Relaxed structures from a DFT study of B on Si's site next to a vacancy of Si in SiC (P63mc)

They can include metastable forms and reference structures, such as a clean host or a free molecule. Learned potentials proposed many of the starting structures, and made any amorphous part.

A periodic cell (BC200Si198, charge -2, net moment 3 μB), relaxed in DD-r2SCAN (15.1% exact exchange):
399
Lattice="15.3472 0 0 -7.6736 13.291 0 0 0 20.0951" pbc="T T T"
Si 0 0.001 0.002
Si 3.069 0.002 0.004
Si 6.139 0 0.003
Si 9.21 0 0.004
Si 12.279 0.004 0.007
Si -1.534 2.659 0.005
Si 1.535 2.66 0.003
Si 4.603 2.659 0.004
Si 7.674 2.659 0.003
Si 10.746 2.658 0.007
Si -3.068 5.316 0.004
Si 0 5.316 0.005
Si 3.068 5.316 0.004
Si 6.139 5.317 0.003
Si 9.209 5.316 0.003
Si -4.604 7.974 0.001
Si -1.533 7.973 0.004
Si 1.534 7.974 0.005
Si 4.604 7.975 0.003
Si 7.674 7.975 0.002
Si -6.139 10.634 0.002
Si -3.069 10.632 0.003
Si 0 10.632 0.004
Si 3.07 10.634 0.004
Si 6.139 10.635 0.003
C 0.001 0 1.881
C 3.07 0.002 1.886
C 6.14 0 1.885
C 9.21 0 1.884
C 12.28 0.006 1.89
C -1.531 2.66 1.883
C 1.537 2.66 1.88
C 4.603 2.658 1.886
C 7.674 2.659 1.883
C 10.747 2.658 1.887
C -3.068 5.316 1.882
C 0.001 5.315 1.883
C 3.069 5.316 1.885
C 6.139 5.317 1.884
C 9.208 5.317 1.883
C -4.605 7.975 1.881
C -1.531 7.973 1.884
C 1.534 7.973 1.888
C 4.604 7.975 1.885
C 7.673 7.975 1.884
C -6.138 10.633 1.884
C -3.068 10.632 1.885
C 0.001 10.632 1.886
C 3.07 10.635 1.887
C 6.139 10.635 1.885
Si 0.003 1.775 2.52
Si 3.065 1.776 2.525
Si 6.139 1.773 2.518
Si 9.21 1.773 2.519
Si 12.287 1.781 2.536
Si -1.532 4.43 2.527
Si 1.532 4.429 2.524
Si 4.603 4.43 2.518
Si 7.675 4.43 2.518
Si 10.745 4.43 2.521
Si -3.069 7.088 2.516
Si 0 7.08 2.529
Si 3.069 7.087 2.518
Si 6.139 7.089 2.516
Si 9.209 7.088 2.517
Si -4.604 9.746 2.516
Si -1.534 9.743 2.519
Si 1.535 9.746 2.52
Si 4.605 9.748 2.517
Si 7.674 9.748 2.516
Si -6.139 12.407 2.517
Si -3.07 12.405 2.518
Si 0.002 12.405 2.518
Si 3.073 12.41 2.521
Si 6.14 12.409 2.52
C 0.008 1.772 4.392
C 3.063 1.777 4.412
C 6.138 1.773 4.404
C 9.21 1.773 4.396
C 12.296 1.788 4.426
C -1.533 4.434 4.402
C 1.535 4.429 4.404
C 4.604 4.431 4.403
C 7.673 4.431 4.404
C 10.741 4.432 4.399
C -3.07 7.09 4.393
C 0.002 7.074 4.417
C 3.07 7.088 4.404
C 6.138 7.089 4.403
C 9.207 7.089 4.403
C -4.604 9.746 4.403
C -1.533 9.741 4.406
C 1.537 9.745 4.407
C 4.605 9.748 4.404
C 7.673 9.748 4.403
C -6.138 12.405 4.402
C -3.07 12.404 4.405
C 0.002 12.404 4.405
C 3.075 12.411 4.408
C 6.141 12.408 4.405
Si 0.002 0.011 5.032
Si 3.067 0.005 5.03
Si 6.14 0.001 5.027
Si 9.212 0.007 5.033
Si 12.286 0.018 5.039
Si 4.599 2.657 5.031
Si 7.678 2.657 5.032
Si 3.064 5.312 5.03
Si 6.138 5.315 5.028
Si 9.213 5.314 5.032
Si 12.278 5.302 5.04
Si -4.6 7.97 5.03
Si -1.534 7.96 5.036
Si 1.53 7.967 5.033
Si 4.602 7.975 5.027
Si 7.675 7.975 5.027
Si -6.137 10.635 5.026
Si -3.068 10.629 5.027
Si 0 10.63 5.028
Si 3.071 10.638 5.029
Si 6.14 10.639 5.028
Si -1.509 2.685 5.082
Si 1.518 2.667 5.067
Si 10.759 2.67 5.056
Si -0.002 5.289 5.076
C 3.063 0.008 6.91
C 6.138 -0.001 6.91
C 12.295 0.024 6.915
C -1.219 2.644 6.903
C 10.628 2.605 6.876
C 1.475 2.704 6.942
C 4.59 2.661 6.91
C 7.657 2.664 6.913
C 0.01 5.203 6.949
C 3.071 5.317 6.908
C 6.134 5.319 6.909
C 9.198 5.321 6.91
C -3.079 5.451 6.862
C -1.524 7.952 6.914
C 1.532 7.959 6.912
C 4.603 7.976 6.909
C 7.669 7.978 6.909
C 10.732 7.98 6.911
C -6.139 10.633 6.908
C -3.069 10.627 6.91
C 0 10.626 6.91
C 3.073 10.635 6.911
C 6.138 10.636 6.909
C -7.666 13.28 6.909
C 1.536 13.283 6.914
Si 1.515 0.925 7.531
Si 4.598 0.89 7.533
Si 7.678 0.891 7.533
Si 10.761 0.914 7.541
Si 13.838 0.941 7.543
B 0.02 3.542 7.53
Si 3.031 3.543 7.533
Si 6.126 3.544 7.535
Si 9.223 3.549 7.54
Si -1.516 6.121 7.541
Si 1.508 6.159 7.533
Si 4.596 6.2 7.535
Si 7.672 6.202 7.535
Si 10.745 6.184 7.539
Si -3.065 8.841 7.533
Si -0.002 8.846 7.534
Si 3.064 8.855 7.535
Si 6.136 8.864 7.535
Si 9.208 8.863 7.535
Si -4.607 11.524 7.534
Si -1.535 11.516 7.534
Si 1.534 11.519 7.536
Si 4.61 11.539 7.536
Si 7.676 11.525 7.534
C 0.011 3.545 9.311
C 1.534 0.885 9.424
C 4.603 0.886 9.426
C 7.672 0.886 9.427
C 10.74 0.881 9.43
C 13.816 0.881 9.427
C 3.07 3.547 9.425
C 6.133 3.545 9.428
C 9.197 3.547 9.43
C -1.533 6.199 9.428
C 1.536 6.201 9.426
C 4.603 6.204 9.427
C 7.67 6.204 9.428
C 10.734 6.207 9.428
C -3.07 8.857 9.426
C 0 8.858 9.427
C 3.068 8.861 9.427
C 6.137 8.863 9.427
C 9.205 8.863 9.428
C -4.604 11.519 9.426
C -1.535 11.518 9.426
C 1.533 11.516 9.428
C 4.604 11.522 9.428
C 7.674 11.518 9.427
C 12.27 3.545 9.571
Si -0.002 0.007 10.039
Si 3.062 0.005 10.039
Si 6.137 0.001 10.042
Si 9.21 0.001 10.042
Si 12.282 0.01 10.04
Si -1.511 2.679 9.969
Si 1.506 2.675 10.002
Si 4.596 2.662 10.04
Si 7.672 2.661 10.042
Si 10.744 2.662 10.022
Si -0.002 5.28 10.002
Si 3.064 5.314 10.04
Si 6.136 5.317 10.043
Si 9.209 5.315 10.043
Si 12.277 5.312 10.02
Si -1.534 7.961 10.037
Si 1.532 7.966 10.039
Si 4.602 7.974 10.043
Si 7.672 7.975 10.044
Si 10.741 7.971 10.042
Si -6.141 10.634 10.043
Si -3.071 10.629 10.041
Si 0 10.628 10.043
Si 3.07 10.634 10.042
Si 6.138 10.637 10.043
C 0.001 -0.001 11.93
C 3.068 0 11.929
C 6.137 -0.001 11.931
C 12.278 0.001 11.93
C -1.525 2.66 11.909
C 1.53 2.661 11.913
C 4.602 2.658 11.93
C 7.669 2.657 11.933
C 10.732 2.654 11.933
C -3.072 5.325 11.933
C 0 5.309 11.913
C 3.069 5.316 11.93
C 6.137 5.317 11.932
C 9.205 5.317 11.933
C -4.606 7.977 11.932
C -1.535 7.974 11.929
C 1.534 7.974 11.929
C 4.603 7.975 11.932
C 7.672 7.976 11.932
C -6.14 10.634 11.932
C -3.07 10.632 11.93
C -0.001 10.632 11.931
C 3.069 10.633 11.931
C 6.138 10.634 11.932
C 1.532 13.29 11.932
Si -0.002 1.779 12.543
Si 3.06 1.776 12.545
Si 12.283 1.782 12.537
Si -1.536 4.427 12.538
Si 1.528 4.427 12.545
Si 10.746 4.428 12.549
Si -0.002 7.078 12.544
Si 6.136 1.773 12.556
Si 9.207 1.772 12.557
Si 4.601 4.43 12.555
Si 7.673 4.43 12.556
Si -3.07 7.087 12.555
Si 3.067 7.087 12.555
Si 6.138 7.088 12.557
Si 9.209 7.088 12.556
Si -4.605 9.746 12.556
Si -1.535 9.743 12.554
Si 1.534 9.745 12.555
Si 4.603 9.748 12.556
Si 7.673 9.748 12.556
Si -6.141 12.408 12.554
Si -3.072 12.405 12.554
Si -0.001 12.404 12.556
Si 3.07 12.409 12.555
Si 6.139 12.41 12.554
C 0.001 1.772 14.445
C 3.067 1.773 14.444
C 6.137 1.772 14.45
C 12.279 1.774 14.441
C -1.535 4.431 14.442
C 1.534 4.43 14.444
C 4.603 4.43 14.449
C 10.742 4.431 14.448
C -0.001 7.087 14.443
C 3.069 7.089 14.449
C -4.605 9.748 14.45
C -1.535 9.747 14.449
C 1.534 9.747 14.449
C 4.603 9.747 14.45
C -6.139 12.405 14.449
C -3.07 12.405 14.449
C -0.001 12.404 14.45
C 3.069 12.406 14.449
C 6.138 12.406 14.449
C 9.205 1.771 14.452
C 7.672 4.43 14.45
C -3.07 7.091 14.451
C 6.138 7.089 14.45
C 9.207 7.089 14.45
C 7.673 9.747 14.45
Si -0.001 0.003 15.066
Si 3.068 0.002 15.066
Si 6.138 0 15.069
Si 9.207 0 15.069
Si 12.278 0.004 15.064
Si -1.535 2.66 15.061
Si 1.532 2.659 15.064
Si 4.601 2.658 15.066
Si 7.672 2.658 15.07
Si 10.744 2.658 15.064
Si -3.069 5.316 15.063
Si -0.002 5.314 15.062
Si 3.067 5.315 15.066
Si 6.138 5.316 15.069
Si 9.209 5.315 15.068
Si -4.604 7.975 15.069
Si -1.535 7.973 15.066
Si 1.532 7.973 15.066
Si 4.603 7.975 15.069
Si 7.673 7.975 15.069
Si -6.139 10.634 15.069
Si -3.07 10.633 15.068
Si -0.001 10.632 15.068
Si 3.069 10.634 15.069
Si 6.138 10.635 15.069
C 0 0.001 16.953
C 3.069 0.001 16.953
C 6.138 0 16.955
C 9.208 0 16.956
C 12.277 0.001 16.953
C -1.535 2.659 16.951
C 1.534 2.659 16.952
C 4.603 2.658 16.953
C 7.673 2.658 16.956
C 10.743 2.658 16.952
C -3.069 5.316 16.952
C 0 5.316 16.951
C 3.069 5.317 16.953
C 6.138 5.317 16.955
C 9.208 5.316 16.954
C -4.605 7.975 16.955
C -1.534 7.975 16.954
C 1.534 7.975 16.953
C 4.603 7.975 16.955
C 7.673 7.975 16.955
C -6.139 10.633 16.954
C -3.069 10.633 16.955
C 0 10.633 16.955
C 3.069 10.633 16.955
C 6.138 10.634 16.955
Si 1.534 0.887 17.583
Si 4.604 0.887 17.584
Si 7.674 0.886 17.585
Si 10.744 0.887 17.584
Si 13.812 0.888 17.583
Si -0.001 3.545 17.582
Si 3.068 3.545 17.583
Si 6.138 3.544 17.584
Si 9.209 3.544 17.584
Si 12.278 3.544 17.582
Si -1.535 6.202 17.582
Si 1.533 6.202 17.583
Si 4.603 6.202 17.584
Si 7.673 6.202 17.584
Si 10.744 6.202 17.583
Si -3.069 8.86 17.584
Si 0 8.86 17.584
Si 3.068 8.861 17.584
Si 6.138 8.862 17.584
Si 9.208 8.861 17.584
Si -4.604 11.52 17.584
Si -1.535 11.519 17.584
Si 1.534 11.519 17.585
Si 4.604 11.521 17.584
Si 7.673 11.52 17.583
C 1.535 0.887 19.472
C 4.604 0.886 19.474
C 7.674 0.886 19.474
C 10.744 0.887 19.474
C 13.813 0.887 19.473
C 0 3.545 19.472
C 3.07 3.545 19.472
C 6.138 3.544 19.474
C 9.21 3.544 19.474
C 12.278 3.544 19.472
C -1.534 6.202 19.472
C 1.535 6.203 19.473
C 4.604 6.203 19.474
C 7.673 6.203 19.473
C 10.743 6.202 19.472
C -3.068 8.86 19.474
C 0.001 8.861 19.474
C 3.069 8.861 19.475
C 6.138 8.862 19.474
C 9.208 8.861 19.473
C -4.604 11.52 19.474
C -1.534 11.519 19.474
C 1.535 11.519 19.474
C 4.604 11.521 19.476
C 7.674 11.519 19.473

A periodic cell (BC200Si198, charge -3, net moment 2 μB), relaxed in DD-r2SCAN (15.1% exact exchange):
399
Lattice="15.3472 0 0 -7.6736 13.291 0 0 0 20.0951" pbc="T T T"
Si 3.068 0 0
Si 6.14 0 -0.001
Si 9.209 0 -0.001
Si 12.277 0 0
Si 15.345 0.001 0.001
Si 1.532 2.659 -0.001
Si 4.604 2.659 -0.001
Si 3.069 5.317 0
Si 6.139 5.317 -0.001
Si -4.604 7.973 -0.001
Si -1.535 7.973 -0.002
Si 1.534 7.975 0.001
Si 4.604 7.975 0
Si 7.673 7.974 0.001
Si -6.14 10.633 0
Si -3.07 10.632 -0.001
Si 0.001 10.633 -0.001
Si 3.069 10.633 0
Si 6.138 10.633 0
C -0.001 0 1.885
C 3.069 0.001 1.884
C 6.139 0.001 1.884
C 9.208 -0.001 1.882
C 12.277 -0.001 1.884
C -1.536 2.658 1.882
C 1.534 2.658 1.883
C 4.604 2.659 1.884
C 7.672 2.658 1.881
C 10.742 2.657 1.881
C -3.07 5.316 1.879
C -0.001 5.316 1.882
C 3.07 5.317 1.883
C 6.138 5.316 1.883
C 9.208 5.316 1.881
C -4.604 7.974 1.883
C -1.536 7.975 1.882
C 1.535 7.975 1.884
C 4.604 7.975 1.885
C 7.673 7.975 1.885
C -6.14 10.634 1.884
C -3.07 10.634 1.881
C 0 10.634 1.883
C 3.069 10.633 1.884
C 6.138 10.633 1.885
Si -0.003 1.774 2.518
Si 3.068 1.773 2.516
Si 6.14 1.773 2.517
Si 9.207 1.772 2.514
Si 12.277 1.772 2.517
Si -1.538 4.43 2.518
Si 1.534 4.431 2.515
Si 4.604 4.431 2.516
Si 7.674 4.43 2.515
Si 10.744 4.43 2.515
Si -3.07 7.085 2.518
Si -0.001 7.088 2.517
Si 3.068 7.089 2.517
Si 6.139 7.088 2.517
Si 9.209 7.087 2.517
Si -4.604 9.747 2.514
Si -1.535 9.747 2.514
Si 1.534 9.746 2.517
Si 4.603 9.747 2.517
Si 7.673 9.746 2.517
Si -6.14 12.406 2.517
Si -3.07 12.406 2.515
Si 0.001 12.405 2.517
Si 3.069 12.406 2.518
Si 6.137 12.406 2.519
C -0.003 1.774 4.405
C 3.068 1.774 4.404
C 6.139 1.774 4.405
C 9.204 1.77 4.396
C 12.276 1.771 4.4
C -1.537 4.429 4.401
C 1.536 4.43 4.398
C 4.604 4.431 4.403
C 7.673 4.429 4.4
C 10.743 4.429 4.396
C -3.07 7.084 4.402
C -0.001 7.088 4.401
C 3.068 7.089 4.404
C 6.139 7.088 4.404
C 9.208 7.086 4.403
C -4.604 9.749 4.398
C -1.535 9.75 4.397
C 1.534 9.746 4.404
C 4.604 9.747 4.405
C 7.673 9.746 4.405
C -6.14 12.406 4.404
C -3.07 12.407 4.402
C 0.001 12.406 4.404
C 3.069 12.405 4.405
C 6.136 12.406 4.407
Si -0.003 0.003 5.033
Si 3.069 0.002 5.029
Si 6.14 0.002 5.03
Si 9.209 0.004 5.036
Si 12.274 0.006 5.04
Si 1.531 2.661 5.032
Si 4.604 2.66 5.031
Si 7.678 2.659 5.036
Si 10.738 2.658 5.028
Si 13.805 2.662 5.04
Si -0.003 5.313 5.033
Si 3.067 5.316 5.031
Si 6.141 5.315 5.031
Si 9.211 5.308 5.035
Si 12.276 5.309 5.048
Si -4.601 7.974 5.027
Si -1.539 7.975 5.032
Si 1.529 7.972 5.034
Si 4.604 7.974 5.031
Si 7.677 7.971 5.033
Si -6.137 10.633 5.03
Si -3.068 10.633 5.029
Si -0.002 10.633 5.032
Si 3.068 10.634 5.032
Si 6.138 10.634 5.032
C -0.002 0.002 6.911
C 3.068 0.003 6.909
C 6.139 0.002 6.909
C 9.212 0.005 6.914
C 12.273 0.006 6.918
C 1.53 2.66 6.911
C 4.605 2.66 6.911
C 7.679 2.659 6.915
C 10.732 2.654 6.881
C 13.801 2.661 6.912
C 0 5.308 6.893
C 3.069 5.317 6.909
C 6.142 5.316 6.909
C 9.211 5.304 6.904
C 12.279 5.306 6.925
C -4.6 7.98 6.894
C -1.542 7.982 6.892
C 1.53 7.973 6.912
C 4.605 7.974 6.91
C 7.678 7.971 6.913
C -6.138 10.634 6.909
C -3.07 10.638 6.907
C 0.001 10.635 6.909
C 3.069 10.633 6.91
C 6.138 10.633 6.912
Si 1.531 0.891 7.542
Si 4.605 0.888 7.54
Si 7.678 0.889 7.546
Si 3.065 3.546 7.542
Si 6.148 3.543 7.544
Si -0.019 3.552 7.546
Si 4.607 6.199 7.542
Si 7.69 6.19 7.548
Si 10.753 6.199 7.54
Si -3.066 8.855 7.539
Si 3.065 8.859 7.543
Si 6.143 8.858 7.543
Si 9.218 8.856 7.544
Si -4.602 11.52 7.54
Si -1.533 11.52 7.541
Si 1.535 11.527 7.544
Si 4.601 11.528 7.545
Si 7.674 11.522 7.542
Si 10.741 0.916 7.58
Si 13.807 0.897 7.554
Si 9.236 3.531 7.58
Si 12.24 3.532 7.588
Si -1.53 6.207 7.587
Si 1.52 6.196 7.553
Si -0.012 8.855 7.553
C 1.535 0.889 9.429
C 4.605 0.888 9.428
C 7.673 0.886 9.43
C 13.822 0.877 9.435
C 12.128 3.236 9.407
C -0.028 3.547 9.428
C 3.069 3.543 9.429
C 6.155 3.539 9.43
C 1.559 6.193 9.435
C 4.617 6.199 9.429
C 7.688 6.18 9.432
C -1.405 6.288 9.357
C 10.587 6.298 9.359
C -3.063 8.872 9.424
C 0.009 8.895 9.435
C 3.073 8.862 9.429
C 6.146 8.858 9.43
C 9.212 8.874 9.431
C -4.602 11.525 9.428
C -1.532 11.527 9.428
C 1.545 11.539 9.429
C 4.602 11.531 9.43
C 7.676 11.52 9.429
C 10.733 0.966 9.462
C 9.304 3.477 9.464
Si 3.069 0.005 10.047
Si 6.146 0.005 10.047
Si 9.233 0.034 10.047
Si 12.254 0.04 10.044
Si 15.343 0.004 10.049
Si 1.511 2.67 10.045
Si 4.612 2.661 10.046
Si 7.727 2.662 10.045
Si -0.052 5.34 10.034
Si 3.074 5.319 10.048
Si 6.154 5.311 10.048
Si -1.534 7.932 10.032
Si 1.525 7.97 10.042
Si 4.608 7.973 10.046
Si 7.691 7.959 10.045
Si -6.137 10.635 10.048
Si -3.063 10.629 10.045
Si 0.011 10.646 10.047
Si 3.07 10.64 10.045
Si 6.137 10.639 10.046
B 10.739 2.64 10.06
Si 13.755 2.675 10.062
Si 9.26 5.252 10.061
Si -4.581 7.972 10.058
C 10.739 2.652 11.822
C 0.002 0.001 11.935
C 3.07 0.002 11.933
C 6.139 0.002 11.933
C 9.206 0.001 11.933
C 12.278 0.001 11.932
C -1.536 2.659 11.939
C 1.532 2.66 11.932
C 4.606 2.659 11.933
C 7.675 2.657 11.932
C -0.002 5.318 11.931
C 3.073 5.315 11.935
C 6.142 5.314 11.935
C 9.211 5.309 11.937
C -4.6 7.978 11.937
C -1.535 7.976 11.93
C 1.534 7.975 11.932
C 4.607 7.974 11.933
C 7.679 7.971 11.932
C -6.136 10.635 11.934
C -3.068 10.635 11.933
C 0.001 10.639 11.935
C 3.07 10.633 11.932
C 6.141 10.633 11.932
C 12.269 5.312 12.072
Si 9.243 1.793 12.521
Si 12.249 1.798 12.517
Si 1.519 4.439 12.55
Si 10.787 4.417 12.499
Si -1.581 4.456 12.53
Si -3.067 7.034 12.534
Si -0.014 7.082 12.548
Si 9.225 7.074 12.549
Si -1.534 9.733 12.55
Si 3.07 12.413 12.55
Si -0.015 1.782 12.554
Si 3.066 1.777 12.554
Si 6.148 1.776 12.553
Si 4.606 4.432 12.557
Si 7.689 4.428 12.553
Si 3.066 7.088 12.553
Si 6.145 7.086 12.554
Si -4.599 9.737 12.557
Si 1.533 9.746 12.553
Si 4.604 9.748 12.554
Si 7.677 9.743 12.553
Si -6.141 12.407 12.558
Si -3.067 12.404 12.556
Si 0.006 12.41 12.555
Si 6.134 12.413 12.552
C 3.069 1.773 14.45
C 6.139 1.772 14.45
C 9.211 1.771 14.437
C 12.271 1.777 14.437
C 1.538 4.431 14.449
C 7.669 4.429 14.45
C 10.721 4.408 14.449
C 6.14 7.088 14.45
C 1.535 9.747 14.45
C 4.605 9.747 14.449
C 7.674 9.746 14.449
C -1.533 9.751 14.45
C 3.07 12.404 14.448
C 6.139 12.406 14.449
C 0.002 1.769 14.451
C -1.513 4.419 14.46
C 4.605 4.431 14.452
C -3.069 7.112 14.462
C -0.002 7.088 14.452
C 3.07 7.089 14.45
C 9.212 7.085 14.45
C -4.605 9.751 14.452
C -6.139 12.406 14.452
C -3.069 12.407 14.451
C 0 12.407 14.451
Si 12.273 5.311 15.01
Si -0.001 0.003 15.064
Si 3.07 0.001 15.066
Si 6.14 0.001 15.065
Si 9.21 0.007 15.057
Si 12.276 0.012 15.056
Si -1.538 2.664 15.057
Si 1.531 2.661 15.063
Si 4.605 2.658 15.065
Si 7.681 2.657 15.057
Si 10.738 2.663 15.06
Si -0.006 5.31 15.064
Si 3.067 5.315 15.064
Si 6.142 5.314 15.065
Si 9.217 5.303 15.059
Si -4.595 7.973 15.066
Si -1.543 7.974 15.065
Si 1.529 7.972 15.064
Si 4.605 7.974 15.065
Si 7.681 7.97 15.063
Si -6.137 10.632 15.066
Si -3.068 10.631 15.064
Si -0.002 10.634 15.064
Si 3.068 10.635 15.064
Si 6.14 10.635 15.064
C 12.276 5.315 16.938
C -0.001 -0.001 16.955
C 3.069 0.001 16.955
C 6.139 0 16.955
C 9.209 0 16.951
C 12.278 0 16.951
C 1.534 2.659 16.955
C 4.604 2.658 16.955
C 7.675 2.658 16.951
C 10.743 2.653 16.958
C 13.811 2.654 16.955
C 0.003 5.318 16.958
C 3.07 5.317 16.955
C 6.139 5.317 16.955
C 9.206 5.317 16.956
C -1.532 7.977 16.959
C 1.536 7.975 16.955
C 4.604 7.975 16.955
C 7.673 7.975 16.955
C 10.739 7.977 16.959
C -6.14 10.633 16.956
C -3.069 10.633 16.955
C 0.001 10.633 16.955
C 3.07 10.633 16.954
C 6.139 10.633 16.954
Si 1.533 0.887 17.58
Si 4.604 0.886 17.581
Si 7.676 0.887 17.578
Si 10.744 0.888 17.579
Si 13.81 0.888 17.58
Si -0.005 3.545 17.577
Si 3.068 3.545 17.58
Si 6.141 3.544 17.578
Si 9.212 3.545 17.577
Si 12.276 3.548 17.571
Si -1.541 6.199 17.571
Si 1.532 6.203 17.581
Si 4.604 6.202 17.58
Si 7.677 6.202 17.58
Si 10.747 6.199 17.572
Si -3.069 8.858 17.579
Si -0.001 8.859 17.581
Si 3.069 8.861 17.58
Si 6.14 8.86 17.58
Si 9.209 8.859 17.582
Si -4.604 11.518 17.58
Si -1.534 11.518 17.58
Si 1.535 11.521 17.578
Si 4.604 11.521 17.578
Si 7.673 11.52 17.581
C 1.534 0.886 19.473
C 4.604 0.886 19.474
C 7.674 0.886 19.472
C 10.743 0.884 19.474
C 13.812 0.885 19.474
C -0.001 3.544 19.472
C 3.069 3.545 19.474
C 6.139 3.544 19.472
C 9.208 3.544 19.472
C 12.277 3.544 19.47
C -1.536 6.202 19.47
C 1.535 6.203 19.475
C 4.604 6.203 19.473
C 7.673 6.203 19.474
C 10.743 6.202 19.47
C -3.07 8.861 19.474
C 0.001 8.861 19.475
C 3.07 8.861 19.474
C 6.139 8.861 19.474
C 9.207 8.861 19.475
C -4.605 11.519 19.473
C -1.535 11.519 19.473
C 1.535 11.519 19.472
C 4.604 11.519 19.473
C 7.673 11.519 19.474
Si 7.674 2.659 20.093
Si 10.744 2.659 20.092
Si 13.81 2.659 20.093
Si -3.07 5.316 20.092
Si -0.003 5.317 20.093
Si 9.209 5.316 20.092
